DFT results

At the rSCAN level, the molybdenum tungsten telluride MoWTe4 (space group P-6m2, No. 187) (remark: doubtful: it includes the strain energy of another functional's geometry) shows a formation energy of -0.20 eV per atom.
According to r2SCAN+rVV10, the magnesium yttrium niobium oxide Mg2YNbO6 (space group Cc, No. 9) (remark: doubtful: it includes the strain energy of another functional's geometry) has a formation energy of -3.12 eV per atom.